crystal, space group, case, method, remark, result
CoNiAs, Pnma, "(010) surface, 5.2 Å film", r2SCAN, -, density of electronic states g(E) within roughly 0.2 eV on either side of the Fermi level 0.677 states/eV per atom
caesium hydride, P-6m2, "neutral V_Cs center, 36-atom cell, Cs-rich growth conditions", PBEsol, -, defect formation energy 2.48 eV
HfFe6Sn6 (10-11) surface, P6/mmm, 12.2 Å slab, PBEsol, not the ground state, density of electronic states g(E) within roughly 0.2 eV on either side of the Fermi level 0.819 states/eV per atom; spin polarization around the Fermi energy -22.86 %; largest atomic spin magnetic moment 2.370 μ_B
SrCu3 (11-20) surface, P6_3/mmc, 10.4 Å slab, r2SCAN, -, surface energy σ 1.06 J/m²